Calculated properties

compound, symmetry, system, theory, remark, result
InP, F-43m, "interstitial Li at the perfect screw dislocation, Burgers vector 1/2⟨110⟩, line along ⟨110⟩, core structure: glide set, reconstructed with a double period, one defect per 16.7 Å of line", r²SCAN, -, "distance from Li to its nearest atom (at the core, charge +1) 2.69 Å; Löwdin charge of Li (at the core, charge +1) 0.76 e; distance of its best site from the core's centre (charge +1) 2.0 Å; excess Voronoi volume of its best site in the clean core (charge +1) 3.6 %"
alpha-BeO, -, "silicon-for-beryllium substitution, q = +2", PBEsol (partly with r²SCAN force constants) + T-matrix, not checked against measurements; the defect's scattering is probably a little low; a charged defect's resonance can depend on the cell's size; the force constants are rough, "lowest resonant phonon-scattering frequency (sharp or broad, from the scattering phase shifts) 9.0 THz"
amorphous In-Zn oxide (In:Zn = 1:3), -, "Zn atom (bonded to 4 O; 3.96 Å from the defect) at interstitial H (charge +1; as a hydroxyl; nearest metals Zn at 2.4 Å, Zn at 2.5 Å, Zn at 2.7 Å, In at 2.8 Å and Zn at 3.0 Å)", LAK on r²SCAN geometries, such values missed their lab check; a learned potential made the glass, quadrupole coupling C_Q of ⁶⁷Zn 18.0 MHz
monoclinic HfO2, -, "defect pair of a zirconium-for-hafnium substitution and a zirconium-for-hafnium substitution, M_tot = 0 μ_B at q = 0, M_tot = 1 μ_B at q = -1", HSE06, such energies were too low in their lab check, vertical photoionization energy (electron release from charge -1) 1.15 eV
monoclinic HfO2(001) between Ti3AlC(001) electrodes, -, "Ti atom (bonded to 1 N at 2.08 Å, 1 O at 2.47 Å and 4 Al at 2.73 to 3.03 Å; bonded to the added N; in the electrode's outer plane) at N on C's site (2.1 Å into the electrode from the electrode's outer plane) in a stack", r²SCAN ΔSCF, atoms' shifts narrowly missed their lab check; one small model of the interface; the stack's own moments are left out, "core-level Ti 2p3/2 binding energy (from the Fermi level, calibrated to one measured line) 454.37 eV; core-level Ti 2p binding-energy shift (relative to the mean line inside the electrode without the defect) 0.19 eV"
Si4O5N2 glass, -, "reaction Si-N + H2 → Si-H + H-N of one molecule with one Si-N bond, with the molecule beside the bond before reaction, for one typical 1.74 Å Si–N bond, attacked Si bonded to 2 O and 2 N, leaving N to 3 Si at 115° and 126° to the bond", r²SCAN+rVV10, a learned potential made the glass, distance from the attacked Si to the leaving N 1.74 Å; distance from the attacked Si to the molecule's attacking H 5.13 Å; distance from the molecule's attacking H to the transferred H 0.74 Å; distance from the leaving N to the transferred H 4.13 Å
non-crystalline In–Ga–Zn oxide with [In]:[Ga]:[Zn] = 2:1:2, -, "O atom (bonded to 1 In, 1 Ga and 1 Zn; 3.97 Å from the defect) at an O vacancy holding one H (charge +1; as H on metal; the missing O was bonded to 1 In, 1 Ga and 1 Zn; nearest metals Ga at 1.9 Å, Zn at 2.2 Å, Zn at 2.7 Å, In at 3.0 Å and Ga at 3.7 Å)", LAK on r²SCAN geometries, "such values missed their lab check; a learned potential made the glass; the sign means little, as η is near 1", quadrupole coupling C_Q of ¹⁷O -3.47 MHz
"lanthanum and tungsten co-doped ZrO2, monoclinic P21/c polymorph, 12.5% and 6.25% of cation sites respectively", -, "no applied stress, one SQS realization with cell contents Zr26La4W2O64", PBEsol, not checked against measurements; the monoclinic phase is strongly distorted, calculated band gap (counting any defect levels) 2.79 eV